Simulation summary

* Nd5AlTe4 in I4/m: r2SCAN+rVV10 theoretical density 6.62 g/cc, E$_{hull}$ (compound itself excluded from the hull) 8 meV/atom, DOS at the Fermi level 0.38 per eV per atom
* Al$_8$Pd$_4$Ca in I4/mmm: r2SCAN+rVV10 theoretical density 5.43 g/cc, E$_{hull}$ (compound itself excluded from the hull) 32 meV/atom, cohesive energy of the solid 4.54 eV per atom, DOS at the Fermi level 0.26 per eV per atom
* calcium metaniobate in Pbcn: r2SCAN theoretical density 4.72 g/cc, E$_{hull}$ (compound itself excluded from the hull) -34 meV/atom, cohesive energy of the solid 6.68 eV per atom; vs experimental value: density 4.79 g/cm³ (fersmite, natural mineral, about 6 wt% rare-earth oxides and 2 wt% TiO2)
* KSbO2 in C2/c: r2SCAN theoretical density 4.27 g/cc, E$_{hull}$ (compound itself excluded from the hull) -38 meV/atom, cohesive energy of the solid 3.90 eV per atom
* FeSi$_4$P$_4$ in P1: r2SCAN+rVV10 theoretical density 3.41 g/cc, E$_{hull}$ (compound itself excluded from the hull) -36 meV/atom, cohesive energy of the solid 4.55 eV per atom
* Th2C2S in C2/c: r2SCAN theoretical density 9.04 g/cc, E$_{hull}$ (compound itself excluded from the hull) -68 meV/atom, cohesive energy of the solid 7.19 eV per atom, DOS at the Fermi level 0.35 per eV per atom
* Ag2MgSnTe4 in I-42m: r2SCAN+rVV10 theoretical density 5.46 g/cc, E$_{hull}$ (compound itself excluded from the hull) 42 meV/atom, cohesive energy of the solid 3.04 eV per atom
* Ti$_2$Bi$_5$O$_{12}$ in C2/m: r2SCAN theoretical density 8.28 g/cc, E$_{hull}$ (compound itself excluded from the hull) 62 meV/atom, cohesive energy of the solid 4.76 eV per atom, DOS at the Fermi level 0.10 per eV per atom
* Y$_4$Te$_3$S$_2$ in C2/m: r2SCAN theoretical density 5.01 g/cc, E$_{hull}$ (compound itself excluded from the hull) 61 meV/atom, cohesive energy of the solid 5.14 eV per atom, DOS at the Fermi level 0.37 per eV per atom
* CaSr$_4$O$_5$ in R-3m: r2SCAN theoretical density 4.75 g/cc, E$_{hull}$ (compound itself excluded from the hull) 18 meV/atom, cohesive energy of the solid 5.34 eV per atom
* GaZnAgS$_3$ in I-42d: r2SCAN+rVV10 theoretical density 4.57 g/cc, E$_{hull}$ (compound itself excluded from the hull) 17 meV/atom, cohesive energy of the solid 3.57 eV per atom
* FeB-type CuEu: r2SCAN theoretical density 7.22 g/cc, E$_{hull}$ (compound itself excluded from the hull) -15 meV/atom, cohesive energy of the solid 3.16 eV per atom, DOS at the Fermi level 0.63 per eV per atom
* BaBi2O4 in C2/m: r2SCAN+rVV10 theoretical density 7.78 g/cc, E$_{hull}$ (compound itself excluded from the hull) -11 meV/atom, cohesive energy of the solid 4.52 eV per atom
* Cu$_4$LaSr in Pmmm: r2SCAN theoretical density 6.24 g/cc, E$_{hull}$ (compound itself excluded from the hull) 37 meV/atom, cohesive energy of the solid 3.65 eV per atom, DOS at the Fermi level 0.64 per eV per atom
* HgAg$_2$SiSe$_4$ in I-42m: r2SCAN+rVV10 theoretical density 6.20 g/cc, E$_{hull}$ (compound itself excluded from the hull) 28 meV/atom, cohesive energy of the solid 3.11 eV per atom
* Sc$_7$YLa$_8$O$_{24}$ in P-1: HSE06 theoretical density 5.84 g/cc, E$_{hull}$ (compound itself excluded from the hull) 12 meV/atom
* ThCr2Si2-type Pd$_2$SrSb$_2$: r2SCAN theoretical density 7.59 g/cc, E$_{hull}$ (compound itself excluded from the hull) 12 meV/atom, cohesive energy of the solid 3.83 eV per atom, DOS at the Fermi level 0.36 per eV per atom
* Mn$_3$C$_2$ in R-3c: r2SCAN theoretical density 6.57 g/cc, E$_{hull}$ (compound itself excluded from the hull) 61 meV/atom, cohesive energy of the solid 4.99 eV per atom, DOS at the Fermi level 0.24 per eV per atom
* Co$_{24}$Fe$_7$Nb in Pm-3m: r2SCAN theoretical density 8.76 g/cc, E$_{hull}$ (compound itself excluded from the hull) 108 meV/atom, cohesive energy of the solid 4.76 eV per atom, DOS at the Fermi level 0.58 per eV per atom
* CdZn3S4 in P-43m: r2SCAN theoretical density 4.33 g/cc, E$_{hull}$ (compound itself excluded from the hull) 18 meV/atom, cohesive energy of the solid 3.08 eV per atom
* SnFeMn$_2$ in Imm2: r2SCAN theoretical density 7.70 g/cc, E$_{hull}$ (compound itself excluded from the hull) 58 meV/atom, cohesive energy of the solid 3.58 eV per atom, DOS at the Fermi level 0.49 per eV per atom
* In$_4$Sb$_3$P in Pmm2: r2SCAN+rVV10 theoretical density 5.51 g/cc, E$_{hull}$ (compound itself excluded from the hull) 27 meV/atom, cohesive energy of the solid 3.01 eV per atom
* Y$_{16}$Si$_{31}$P in Fmm2: PBEsol theoretical density 4.29 g/cc, DOS at the Fermi level 0.47 per eV per atom
* ZnRhHo in Pnma: r2SCAN theoretical density 10.09 g/cc, E$_{hull}$ (compound itself excluded from the hull) -21 meV/atom, DOS at the Fermi level 0.44 per eV per atom
* Hf2Zr3N4 in P-3m1: r2SCAN theoretical density 9.58 g/cc, E$_{hull}$ (compound itself excluded from the hull) 38 meV/atom, cohesive energy of the solid 7.19 eV per atom, DOS at the Fermi level 0.45 per eV per atom
* Bi$_2$AuPdBa in P2$_1$/m: r2SCAN+rVV10 theoretical density 10.40 g/cc, E$_{hull}$ (compound itself excluded from the hull) 39 meV/atom, cohesive energy of the solid 3.72 eV per atom, DOS at the Fermi level 0.41 per eV per atom
* Ti2ZnN in Cmcm: r2SCAN theoretical density 5.78 g/cc, E$_{hull}$ (compound itself excluded from the hull) -8 meV/atom, cohesive energy of the solid 5.08 eV per atom, DOS at the Fermi level 0.52 per eV per atom
* BaPtGaSn2 in I4mm: r2SCAN+rVV10 theoretical density 8.53 g/cc, E$_{hull}$ (compound itself excluded from the hull) -11 meV/atom, cohesive energy of the solid 4.39 eV per atom, DOS at the Fermi level 0.30 per eV per atom
* NbZrC$_2$ in R-3m: r2SCAN theoretical density 7.15 g/cc, E$_{hull}$ (compound itself excluded from the hull) -4 meV/atom, cohesive energy of the solid 7.67 eV per atom, DOS at the Fermi level 0.31 per eV per atom
* W$_2$Nb$_2$Ta in Cmcm: r2SCAN theoretical density 14.32 g/cc, E$_{hull}$ (compound itself excluded from the hull) 23 meV/atom, cohesive energy of the solid 7.40 eV per atom, DOS at the Fermi level 0.87 per eV per atom
* MgDyRbSe$_3$ in Cmcm: r2SCAN+rVV10 theoretical density 4.83 g/cc, E$_{hull}$ (compound itself excluded from the hull) 39 meV/atom
* Ca3Cr2Ti3O12 in Ia-3d: r2SCAN+U theoretical density 3.85 g/cc, E$_{hull}$ (compound itself excluded from the hull) 21 meV/atom